Simulation summary

We ran r²SCAN+rVV10//rev-vdW-DF2 on Ni(CO)₄ adsorbed on silicon-terminated NiSi₂(111) after deposition of 15.6 at./nm² of silicon (surface cell area 1.15 nm²) (remark: the same calculation in rev-vdW-DF2 missed its lab check on clean surfaces) and found that its binding energy to the surface (negative if bound) is -0.35 eV and its shift in adsorption energy vs. the clean surface (positive if weaker) is 0.07 eV. We ran r²SCAN+rVV10//rev-vdW-DF2 on Rh(Me-amd)(CO)2 adsorbed on Rh(111) precovered with 10.2 Si per nm² (1.57 nm² cell, Me-amd: N,N'-dimethylacetamidinate) (remark: the same calculation in rev-vdW-DF2 missed its lab check on clean surfaces; the surface itself rearranges; the slab's lower magnetic state isn't used) and found that its binding energy to the surface (negative if bound) is -4.17 eV. When atomic I adsorbed on Ru(0001) precovered with 11.8 F per nm² (1.02 nm² cell) is calculated with r²SCAN+rVV10//rev-vdW-DF2 (remark: the same calculation in rev-vdW-DF2 missed its lab check on clean surfaces), the binding energy to the surface (negative if bound) is -2.50 eV and the shift in adsorption energy vs. the clean surface (positive if weaker) is 1.40 eV. We ran HSE06-D3//r²SCAN+rVV10 on CF₂/diamond(111) with 1 ML of H atop the surface C atoms (associative (non-dissociative) adsorption at 1.14 nm⁻²) (remark: not checked against measurements) and found that its ΔE_ads (negative means binding) is -0.12 eV. When Ir(CH₂CHCH₂)₃ on CO-precovered Ir(211) (7.7 CO/nm²) (surface cell area 1.82 nm²) is calculated with r²SCAN+rVV10//rev-vdW-DF2 (remark: the same calculation in rev-vdW-DF2 missed its lab check on clean surfaces), the binding energy to the surface (negative if bound) is -3.11 eV and the shift in adsorption energy vs. the clean surface (positive if weaker) is 3.21 eV. We ran RPBE//rev-vdW-DF2 on SiH₃Cl adsorbed on Si-terminated Mo₃Si(110) precovered with 17.7 F per nm² (surface cell area 1.35 nm²) (remark: the same calculation in rev-vdW-DF2 missed its lab check on clean surfaces; the surface itself rearranges) and found that its binding energy to the surface (negative if bound) is 0.11 eV. When SiH4 adsorbed on Si-terminated PtSi(011) (axes b < a < c) precovered with 5.1 F per nm² (1.58 nm² cell) is calculated with RPBE//rev-vdW-DF2 (remark: the same calculation in rev-vdW-DF2 missed its lab check on clean surfaces; it may split as it lands), the binding energy to the surface (negative if bound) is 0.29 eV and the shift in adsorption energy vs. the clean surface (positive if weaker) is 0.17 eV. When SiMe3(NHSiMe3) adsorbed on bare GaN(10-10) (associative (non-dissociative) adsorption at 0.55 nm⁻²) is calculated with rev-vdW-DF2//r²SCAN+rVV10 (remark: not checked against measurements; at best metastable, as a reacted form is lower in r2SCAN+rVV10), the ΔE_ads (negative means binding) is -1.34 eV.